DFT results

DFT-PBEsol run on (11-20)-oriented TaNbN2 surface (space group P-6m2), 7.4 Å thick layer finished: mean nearest-neighbor separation = 2.091 Å, distance between the top and bottom atomic planes of the slab = 5.861 Å, minimum interatomic distance = 2.000 Å
DFT (LDA) run on Sn2SiGeO8 (space group Immm) finished: mh* (harmonic average over directions) = 1.423 mₑ, Voigt–Reuss–Hill shear modulus = 124.4 GPa, E_VRH = 316.6 GPa, frequency of the highest optical mode at Γ in the computed cell = 819.6 1/cm, energy of mixing ΔE_mix (reference states: SnSiO4 and SnGeO4, both in space group Cmmm) = 2.617 meV/atom
DFT-PBE run on LaIn3 (space group Pm-3m), neutral V_La, 32-atom supercell, La-rich conditions finished: ΔEf = 2.95 eV
optB88-vdW run on nickel disilicide (space group Fm-3m), neutral Si_Ni, 24-atom simulation cell finished: mean density of states in a window of roughly ±0.4 eV centred on EF = 0.269 states/eV per atom
PBE+D3(BJ) run on (11-20)-oriented sodium bismuth sulfide surface (space group R-3m), 8.0 Å thick layer (remark: doubtful: it includes the strain energy of another functional's geometry) finished: surface energy σ = 0.62 J/m2
r²SCAN+D3(BJ)-ATM run on W2MoSi6 (space group C222) finished: volume per atom = 13.2 Å³ per atom
PBE+SOC run on VMo2ReS8, sheet finished: VBM depth below vacuum = 5.76 eV
PBE+SOC run on hafnium disilicide, slab model of the (001) surface, ≈9-Å-thick layer finished: work function φ = 4.32 eV
PBE+D3(BJ) run on NbSnS2Se2 (space group P3m1) finished: mean density of states in a window of roughly ±0.4 eV centred on EF = 0.342 states/eV per atom
DFT-PBE run on Mg2HfGeO6 (space group Cm) finished: formation energy from the elements = -2.50 eV per atom
DFT-PBEsol run on TiTaO4 (space group Cmmm), neutral Ti-on-Ta antisite, 24-atom cell finished: avg. 1NN radial relaxation around the defect (+ outward, − inward) = 0.003 Å, largest atomic shift in the host crystal = 0.091 Å
PET-OMat-S (machine-learned potential) run on TiNbSi4 (space group Amm2), neutral Nb_Ti, 30-atom cell, μi = μi(pure element) finished: ΔEf = 0.43 eV
SCAN run on CdZnCl2Br2 (space group Cm), atomically thin sheet, 1L nanosheet finished: VBM depth below vacuum = 7.57 eV
DFT-PBEsol run on (11-20)-oriented InGaP2 surface (space group P3m1), 6.0 Å thick layer finished: surface energy σ = 0.68 J/m2
DFT-PBEsol run on ScInN2 (space group I4_1/amd) finished: C13 = 138.2 GPa, C33 = 326.1 GPa, C44 = 136.6 GPa
HSE06@PBE run on In3GaSe2S2 (space group P3m1), neutral V_S (site 1 of 2), 32-atom simulation cell finished: calculated HOMO-LUMO energy gap ΔEHL = 0.918 eV
r²SCAN+D3(BJ) run on lithium aluminide (space group R-3m), Hg_Al, +2% biaxial strain in the (111) plane, 1/16 doping finished: mean density of states in a window of roughly ±0.4 eV centred on EF = 0.119 states/eV per atom
DFT-PBEsol run on BST50 (space group Cm), neutral V_Ti (site 2 of 2), 30-atom simulation cell finished: avg. 1NN radial relaxation around the defect (+ outward, − inward) = 0.120 Å, largest atomic shift in the host crystal = 0.191 Å
DFT-PBEsol run on (110)-oriented indium disilicate surface (space group C2/m), 15.7 Å thick layer (remark: doubtful: it includes the strain energy of another functional's geometry) finished: surface energy σ = 1.09 J/m2
MACE-MPA-0 (machine-learned potential) run on (10-10)-oriented Sc2InN3 surface (space group P-3m1), 11.1 Å thick layer finished: surface energy σ = 2.28 J/m2
DFT-PBE run on Cd2HgS2Se (space group P3m1), neutral V_S (next to 4 Cd), 24-atom cell, μi = μi(pure element) finished: ΔEf = 2.55 eV
DFT-PBE run on (100)-oriented ZrTiSi2 surface (space group Pmn2_1), 5.5 Å thick layer (remark: doubtful: it includes the strain energy of another functional's geometry) finished: surface energy σ = 1.82 J/m2
DFT-PBE run on TaAl12, (001) film, about 8 Å thick, with Ag for the outermost Al finished: mean nearest-neighbor separation = 2.699 Å, z_max − z_min of the atomic positions = 6.609 Å, nearest-neighbor distance between a substituted site and the rest of the film = 2.651 Å
DFT-PBEsol run on (001)-oriented titanium surface (space group Fm-3m), 8.2 Å thick layer finished: mean density of states in a window of roughly ±0.2 eV centred on EF = 1.656 states/eV per atom